Computed values

Na2CrSb2S6 [C2/m, no. 12] was studied in DFT (r2SCAN), where its sizes of spin moments (with spin-orbit coupling, Cr) equals 2.65 μB and its net spin moment (with spin-orbit coupling) equals 2.40 μB per formula unit.